First-principles data

ordered GaTe₀.₅Se₀.₅ (No. 187)
functional: r2SCAN+D3(BJ)
bulk modulus B0: 28 GPa

(110) Na₂HgO₂ surface (No. 139), film 7.4 angstroms in thickness
functional: vdW-DF-cx
ionisation energy: 4.5 eV

AuSn, thin film exposing the (101̄0) face, approximately 8 Å thick
functional: GGA-PBE
N(E) within ~0.2 eV of EF: 0.491 states/eV per atom

(100) ordered Ca₀.₅Sr₀.₅O₂ surface (No. 97), film 7.3 angstroms in thickness
functional: PBE0@PBE
calculated band gap: 4.6 eV

MoTaS₃Se (No. 156), point defect As(Se), 1 of 4 replaced
functional: r2SCAN+rVV10
remark: doubtful
N(E) within ~0.4 eV of EF: 0.484 states/eV per atom

Ga4As2BrCl (Pm)
functional: GW (G0W0@PBEsol)
calculated band gap: 1.3 eV

cubic Mg₂Si
functional: GGA-PBEsol
length of lattice vector a: 6.324 angstrom
crystal density: 2.014 g/cc
average nearest-neighbour interatomic distance: 2.738 angstrom
shortest interatomic contact: 2.738 angstrom
measured: a = 6.39 Å (fluorite, X-ray powder diffraction), density = 1.95 g/cm³ (fluorite, calculated from lattice constant)

ordered GeAs₀.₅P₀.₅, atomically thin sheet
functional: PBE0@PBE
calculated band gap: 2.8 eV

LaPtIn (No. 189), point defect Pb(In), 16.7% Pb doping
functional: r2SCAN meta-GGA
length of lattice vector a: 7.762 angstrom
cell parameter along the c axis: 4.166 angstrom
average nearest-neighbor distance at the 12-coordinate dopant site: 3.276 angstrom
ΔV_atom/V_atom: 0.725 %

PdPtCl₄ (No. 7)
functional: GLLB-SC
calculated band gap: 1.8 eV

Hf₂TiZrO₈ (No. 111)
functional: MS2
remark: doubtful: the cell and its end members may not have kept one structure
mixing enthalpy with respect to P4̄2m Hf₃ZrO₈ and P4̄2m Ti₃ZrO₈: -23.97 meV/atom

Sr₃SnHfTiO₉ (No. 38)
functional: GGA-PBEsol
average distance from Hf to its 6 nearest neighbors: 2.040 angstrom

HfAl₄NbC₆ (No. 12)
functional: MACE-MPA-0 (machine-learned potential)
ΔEf: 0.1 eV per atom

AlVTe₄ (No. 10)
functional: PBE+D3(BJ)
avg. interlayer spacing: 6.113 angstrom

(010) orthorhombic WP₂ surface, film 11.1 angstroms in thickness
functional: SevenNet-0 (machine-learned potential)
surface energy γ: 0.7 J m-2

(112̄0) alpha-Ti surface (No. 194), film 7.3 angstroms in thickness
functional: GGA-PBEsol
work function φ: 2.5 eV
measured: Ti (P63/mmc): work function = 4.3 eV (approximate value)